Computed values

| Formula | Symmetry | Case | Method | Result |
|---|---|---|---|---|
| MoNb | Cmmm | (1 0 0) slab, 4.8-Å-thick slab | AM05 | average DOS within approximately ±0.2 eV of the Fermi level 1.361 states/eV per atom |
| Ga2In2SSe3 | P3m1 | neutral selenium-on-sulfur antisite defect, +1% biaxial epitaxial strain on (0001) (ordered-phase indexing), 32-atom simulation cell, elemental phases as reference | PBE+D3(BJ) | formation energy E_f 0.14 eV |
| ordered In0.5Al0.5N | R3m | (11-20) slab, 8.3-Å-thick slab | MACE-MPA-0 (machine-learned potential) | γ_surf 1.33 J/m2 |
| AgCl2Na | P4/mmm | (1 1 0) slab, 8.3-Å-thick slab | PET-OMAD-S (machine-learned potential) | γ_surf 0.17 J/m2 |
| ordered In0.5Ga0.5Se | P-3m1 | nanosheet, 1L | r2SCAN+D3(BJ) | ΔH_f -0.59 eV per atom |
| CdZnSSe | P3m1 | (11-20) surface, 8.0 Å film | LDA | conduction band minimum below the vacuum level 4.00 eV |
| CsKTe3 | Cmc21 | - | HSE06@PBE | theoretical min. direct gap 0.911 eV |
| LiS3SeTeY3 | P-6 | - | MACE-MPA-0 (machine-learned potential) | V/N 37.3 Å³ per atom |